La replacing Hf in the TiN(001)/m-HfO2(010)/TiN(001) stack with 3.7 additional O per square nanometre, 2.8 Å from the electrode's outer plane at interface 1, at a site bonded to 6 O, 9.4×10¹³ per cm² / PBEsol (remark: one site in one model; only its sign was checked against measurements) / change in n-type Schottky barrier height, ΔSBH_n (positive with rising EWF) 0.23 eV